Calculated properties

Sc4FeAu3 [P4/mmm] / DFT-r2SCAN / mean spins by Hirshfeld partitioning (Fe) 2.16 μB